DFT results

IrRh4Cu2 (space group Imm2) / r2SCAN meta-GGA / average bond length from Ir to its 12 closest atoms 2.658 Å